hybrid DFT (HSE06) gives GaPd2Mg (P4/mmm) a density of states within about 0.2 eV of the Fermi level of 0.368 states/eV per atom, a mean Fermi velocity of 8.108 10⁵ m/s, a shear modulus (Hill average) of 31.87 GPa, a Young's modulus (Hill average) of 88.23 GPa, an elastic constant C11 of 189.6 GPa and an elastic constant C12 of 73.45 GPa. DFT (PBEsol) gives Al5Pt (P-3m1) a density of states within about 0.2 eV of the Fermi level of 0.393 states/eV per atom.